CsBrF6 [R-3m], -1.5% uniaxial strain along [0001] | GLLB-SC (remark: doubtful) | m_e*: 1.90 m_e